TaMo3Se7Te in P3m1, P substituting for Te, 1 in 4 / r²SCAN+D3(BJ) / lattice constant a 3.361 Å / lattice constant c 26.04 Å / mean distance from the doped site to its 3 nearest neighbours 2.402 Å / change in volume per atom -0.798 %
TiS2I2 in C2/m / r²SCAN+D3(BJ) / lattice constant a 7.104 Å / lattice constant b 11.81 Å / lattice constant c 7.347 Å / density 4.210 g/cm³ / mean distance to the nearest neighbour 2.434 Å / β of the conventional cell 110.6 °